When F1 O5 Ta1 U1 (P-1) is calculated with r²SCAN, the magnetic moment is 0.00 Bohr magnetons per atom.
When Ba3 Na1 O6 Sb1 (R-3c) is calculated with LDA, the magnetic moment is 0.00 Bohr magnetons per atom.
We ran r²SCAN on In1 O3 Sc1 (Ibca) and found that its magnetic moment is 0.00 Bohr magnetons per atom.
When In1 Na1 Se2 (R-3m) is calculated with r2SCAN+rVV10, the magnetic moment is 0.00 Bohr magnetons per atom.
When ScHfF7 (Cmmm) is calculated with r²SCAN, the magnetic moment is 0.00 Bohr magnetons per atom.
When Ba1 Ga1 In1 Te4 (P4/nbm) is calculated with r2SCAN+rVV10, the magnetic moment is 0.00 Bohr magnetons per atom.
We ran r²SCAN on Ga2 Ge5 Rh3 (Fmm2) and found that its magnetic moment is 0.00 Bohr magnetons per atom.
We ran r²SCAN on Al4 La1 Nd1 (P6/mmm) (remark: 4f moments left out) and found that its magnetic moment is 0.00 Bohr magnetons per atom.
When Ca2 Cu1 N2 Ni1 (P4_2/mnm) is calculated with r²SCAN, the magnetic moment is 0.17 Bohr magnetons per atom.
When In1 Mo3 Se3 (P6_3/m) is calculated with r2SCAN+rVV10, the magnetic moment is 0.00 Bohr magnetons per atom.
We ran r²SCAN on chalcopyrite-type CuPN2 and found that its magnetic moment is 0.00 Bohr magnetons per atom.
When Cs1 Cu3 S2 (P-3m1) is calculated with r2SCAN+rVV10, the magnetic moment is 0.00 Bohr magnetons per atom.
We ran PBE on Pd2 Ra1 (Fd-3m) and found that its magnetic moment is 0.00 Bohr magnetons per atom.
We ran r²SCAN on BeScAlO4 (Pnma) and found that its magnetic moment is 0.00 Bohr magnetons per atom.
We ran PBE on Ag2 La1 Si2 (I4/mmm) and found that its magnetic moment is 0.00 Bohr magnetons per atom.
When rock-salt LaSe is calculated with r²SCAN, the magnetic moment is 0.00 Bohr magnetons per atom.